We ran r²SCAN+rVV10 on the band of the O-H stretch of hydrogen-bonded OH bonded to Ge (mixed with the O-H stretch of hydrogen-bonded OH bonded to Si; the lower in wavenumber of 2 such; one mode per cell) at the reacting site before the step Ge-O-H* + Hf(NMe2)4 → Ge-O-Hf(NMe2)3* + HNMe2 (earlier: GeCl4 binds at O-H and loses Cl as HCl, then H2O replaces the grafted group's Cl with OH, releasing HCl (three times)) on hydroxylated α-cristobalite SiO$_2$(101) (single silanols, 4.9 OH/nm²) (in-plane cell area of 1.6 nm²) (remark: not checked against measurements) and found that its infrared intensity (per cell, field normal to the surface) is 11 km/mol.